Calculated properties

Sn-doped rutile TiO<sub>2</sub> (1 Sn replacing Ti in 16 formula units), stress-free, space group Fmmm, the ideal rutile cell's axes a ≤ b
functional: PBEsol on r²SCAN+rVV10 geometries
remark: not checked against measurements
mean Z*<sub>aa</sub>(O): -3.05 e
mean oxygen dynamical effective charge along the b axis: -3.05 e
average Born effective charge of O along the c axis: -3.69 e

BaSnO<sub>3</sub> with the perovskite structure, (001) film at +3% biaxial strain, space group Fmmm, pseudocubic axes a ≤ b
functional: PBEsol on r²SCAN+rVV10 geometries
remark: not checked against measurements; its symmetry isn't settled
mean Z*<sub>aa</sub>(O): -2.42 e
mean oxygen dynamical effective charge along the b axis: -2.43 e
average Born effective charge of O along the c axis: -2.39 e

Ca<sub>2</sub>SnO<sub>4</sub> (Ruddlesden-Popper), stress-free, space group Pbca, the ideal Ruddlesden-Popper cell's axes a ≤ b
functional: PBEsol on r²SCAN+rVV10 geometries
remark: not checked against measurements
mean Z*<sub>aa</sub>(O): -2.22 e
mean oxygen dynamical effective charge along the b axis: -2.22 e
average Born effective charge of O along the c axis: -2.13 e

coherent rutile TiO<sub>2</sub>/GeO<sub>2</sub> multilayer with periodic (001) stacking, 3/1 cation-layer stacking, stress-free Amm2 structure, axes of the ideal rutile cell, a ≤ b
functional: PBEsol on r²SCAN+rVV10 geometries
remark: not checked against measurements
mean Z*<sub>aa</sub>(O): -2.78 e
mean oxygen dynamical effective charge along the b axis: -2.78 e
average Born effective charge of O along the c axis: -3.33 e

CaZrO<sub>3</sub> with the perovskite structure, (001) epilayer with -2% biaxial strain, sp. gr. P21/m, pseudocubic a ≤ b
functional: PBEsol on r²SCAN+rVV10 geometries
remark: not checked against measurements
mean Z*<sub>aa</sub>(O): -2.78 e
mean oxygen dynamical effective charge along the b axis: -2.69 e
average Born effective charge of O along the c axis: -2.74 e

rutile TiO<sub>2</sub> with 2 Ti replaced by Al and 1 oxygen vacancy in a supercell of 16 formula units, lowest-energy configuration found, (110) film strained 50% of the way to the SnO<sub>2</sub> lattice, space group Cm, ideal rutile axes with a ≤ b
functional: PBEsol on r²SCAN+rVV10 geometries
remark: not checked against measurements; the rutile cell can't hold a distortion that may lower it; for one orientation of the dopants
mean Z*<sub>aa</sub>(O): -2.70 e
mean oxygen dynamical effective charge along the b axis: -2.70 e
average Born effective charge of O along the c axis: -3.12 e

SrTiO<sub>3</sub> with the perovskite structure, (001) film at +3% biaxial strain, space group Ima2, pseudocubic axes a ≤ b
functional: PBEsol on r²SCAN+rVV10 geometries
remark: not checked against measurements
mean Z*<sub>aa</sub>(O): -2.79 e
mean oxygen dynamical effective charge along the b axis: -2.79 e
average Born effective charge of O along the c axis: -3.15 e

oxygen-deficient Sc-doped rutile TiO<sub>2</sub> (4 Ti-site Sc and 2 O vacancies in 8 f.u.), lowest-energy configuration found, relaxed to zero stress, space group P1, parent rutile axes with a ≤ b
functional: DFT-PBEsol
remark: not checked against measurements; the rutile cell is probably only metastable
mean Z*<sub>aa</sub>(O): -2.39 e
mean oxygen dynamical effective charge along the b axis: -2.67 e
average Born effective charge of O along the c axis: -2.71 e

TiO<sub>2</sub>/ZrO<sub>2</sub> superlattice (anatase structure, (001) orientation), 3 and 1 cation planes in turn, stress-free, space group C2, the ideal anatase cell's axes a ≤ b
functional: PBEsol on r²SCAN+rVV10 geometries
remark: not checked against measurements; its symmetry isn't settled
mean Z*<sub>aa</sub>(O): -3.07 e
mean oxygen dynamical effective charge along the b axis: -3.07 e
average Born effective charge of O along the c axis: -2.73 e

Ge-doped rutile TiO<sub>2</sub> (1 Ge replacing Ti in 8 formula units), coherent epitaxial (101) film on IrO<sub>2</sub> substrate, space group P-1, parent rutile axes
functional: PBEsol on r²SCAN+rVV10 geometries
remark: not checked against measurements
mean Z*<sub>aa</sub>(O): -3.04 e
mean oxygen dynamical effective charge along the b axis: -2.91 e
average Born effective charge of O along the c axis: -3.56 e

coherent rutile TiO<sub>2</sub>/SiO<sub>2</sub> multilayer with periodic (110) stacking, 2 and 2 cation planes in turn, stress-free, space group Pmma, the ideal rutile cell's axes a ≤ b
functional: PBEsol on r²SCAN+rVV10 geometries
remark: not checked against measurements
mean Z*<sub>aa</sub>(O): -2.44 e
mean oxygen dynamical effective charge along the b axis: -2.44 e
average Born effective charge of O along the c axis: -2.95 e

anatase TiO2 with 1 Ba for Ti and 2 F for O in 8 formula units, lowest arrangement found, stress-free, space group P-42m, the ideal anatase cell's axes a ≤ b
functional: PBEsol on r²SCAN+rVV10 geometries
remark: not checked against measurements
mean Z*<sub>aa</sub>(O): -2.96 e
mean oxygen dynamical effective charge along the b axis: -2.96 e
average Born effective charge of O along the c axis: -2.91 e
mean Z*<sub>aa</sub>(F): -2.18 e
mean fluorine dynamical effective charge along the b axis: -2.18 e
average Born effective charge of F along the c axis: -0.92 e

rutile TiO<sub>2</sub> with 2 Ti replaced by Ga and 1 oxygen vacancy in a supercell of 8 formula units, film orientation: (001), biaxial strain: 0%, space group: Cm, configuration: lowest in energy found, axes: ideal rutile cell with a ≤ b
functional: PBEsol on r²SCAN+rVV10 geometries
remark: not checked against measurements
mean Z*<sub>aa</sub>(O): -2.75 e
mean oxygen dynamical effective charge along the b axis: -2.75 e
average Born effective charge of O along the c axis: -3.19 e

BaZrO<sub>3</sub> with the perovskite structure, (001) film at +1% biaxial strain, space group Fmmm, pseudocubic axes a ≤ b
functional: PBEsol on r²SCAN+rVV10 geometries
remark: not checked against measurements; its symmetry isn't settled
mean Z*<sub>aa</sub>(O): -2.94 e
mean oxygen dynamical effective charge along the b axis: -2.92 e
average Born effective charge of O along the c axis: -2.98 e

SrSnO<sub>3</sub> with the perovskite structure, (001) epilayer with -2% biaxial strain, sp. gr. P21/m, pseudocubic a ≤ b
functional: PBEsol on r²SCAN+rVV10 geometries
remark: not checked against measurements
mean Z*<sub>aa</sub>(O): -2.23 e
mean oxygen dynamical effective charge along the b axis: -2.24 e
average Born effective charge of O along the c axis: -2.32 e

oxygen-deficient Sr-doped rutile TiO<sub>2</sub> (2 Ti-site Sr and 2 O vacancies in 8 f.u.), lowest-energy configuration found, relaxed to zero stress, space group P1, parent rutile axes with a ≤ b
functional: PBEsol on r²SCAN+rVV10 geometries
remark: not checked against measurements; the rutile cell is probably only metastable; the rutile cell is partly reconstructed; functionals give different forms of the rutile cell
mean Z*<sub>aa</sub>(O): -2.26 e
mean oxygen dynamical effective charge along the b axis: -2.51 e
average Born effective charge of O along the c axis: -2.61 e

CaTiO<sub>3</sub> (perovskite, 8 f.u. cell, 1 Mg in place of Ti, 2 La in place of Ca), lowest-energy configuration found, zero stress, space group P1, pseudocubic axes with a ≤ b ≤ c
functional: PBEsol on r²SCAN+rVV10 geometries
remark: not checked against measurements
mean Z*<sub>aa</sub>(O): -2.95 e
mean oxygen dynamical effective charge along the b axis: -2.93 e
average Born effective charge of O along the c axis: -2.91 e

rutile TiO2 with 1 Zr for Ti in 8 formula units, (101) film clamped to the lattice of IrO2, space group P-1, the ideal rutile cell's axes
functional: PBEsol on r²SCAN+rVV10 geometries
remark: not checked against measurements; for one orientation of the dopants
mean Z*<sub>aa</sub>(O): -3.17 e
mean oxygen dynamical effective charge along the b axis: -3.00 e
average Born effective charge of O along the c axis: -3.67 e

coherent rutile TiO<sub>2</sub>/SnO<sub>2</sub> multilayer with periodic (110) stacking, 3 and 1 cation planes in turn, stress-free, space group P1, the ideal rutile cell's axes a ≤ b
functional: PBEsol on r²SCAN+rVV10 geometries
remark: not checked against measurements; the rutile cell can't hold a distortion that may lower it
mean Z*<sub>aa</sub>(O): -2.68 e
mean oxygen dynamical effective charge along the b axis: -2.65 e
average Born effective charge of O along the c axis: -3.32 e

rutile cell of 8 TiO<sub>2</sub> formula units with 2 Ti replaced with La and 2 H inserted interstitially, most favorable arrangement found, cell and ions relaxed, space group P-1, axes referred to ideal rutile, a ≤ b
functional: PBEsol on r²SCAN+rVV10 geometries
remark: not checked against measurements; the rutile cell is probably only metastable; the rutile cell is partly reconstructed
mean Z*<sub>aa</sub>(O): -2.52 e
mean oxygen dynamical effective charge along the b axis: -2.61 e
average Born effective charge of O along the c axis: -2.94 e
mean Z*<sub>aa</sub>(H): 0.83 e
mean hydrogen dynamical effective charge along the b axis: 0.46 e
average Born effective charge of H along the c axis: 0.34 e

8-formula-unit anatase TiO<sub>2</sub> supercell with 1 Zr substituted for Ti, (101) film at -2% biaxial strain, space group Cm, the ideal anatase cell's axes
functional: PBEsol on r²SCAN+rVV10 geometries
remark: not checked against measurements
mean Z*<sub>aa</sub>(O): -3.07 e
mean oxygen dynamical effective charge along the b axis: -3.29 e
average Born effective charge of O along the c axis: -2.76 e

rutile TiO<sub>2</sub> with 2 Ti replaced by La and 1 oxygen vacancy in a supercell of 8 formula units, lowest-energy configuration found, (110) film under -2% biaxial strain, space group P1, ideal rutile axes with a ≤ b
functional: PBEsol on r²SCAN+rVV10 geometries
remark: not checked against measurements; the rutile cell is probably only metastable; the rutile cell is partly reconstructed; for one orientation of the dopants
mean Z*<sub>aa</sub>(O): -2.48 e
mean oxygen dynamical effective charge along the b axis: -2.52 e
average Born effective charge of O along the c axis: -2.82 e

Ca<sub>4</sub>Sn<sub>3</sub>O<sub>10</sub> (Ruddlesden-Popper), SG P21/c, stress = 0, ideal RP axes a ≤ b
functional: PBEsol on r²SCAN+rVV10 geometries
remark: not checked against measurements; the Ruddlesden-Popper cell can't hold tilts that may lower it
mean Z*<sub>aa</sub>(O): -2.22 e
mean oxygen dynamical effective charge along the b axis: -2.22 e
average Born effective charge of O along the c axis: -2.16 e

rutile TiO2 with 1 Be for Ti and 2 F for O in 16 formula units, lowest arrangement found, stress-free, space group P1, the ideal rutile cell's axes a ≤ b
functional: PBEsol on r²SCAN+rVV10 geometries
remark: not checked against measurements; the rutile cell is partly reconstructed; the rutile cell can't hold a distortion that may lower it
mean Z*<sub>aa</sub>(O): -2.92 e
mean oxygen dynamical effective charge along the b axis: -3.00 e
average Born effective charge of O along the c axis: -3.46 e
mean Z*<sub>aa</sub>(F): -1.56 e
mean fluorine dynamical effective charge along the b axis: -1.52 e
average Born effective charge of F along the c axis: -1.96 e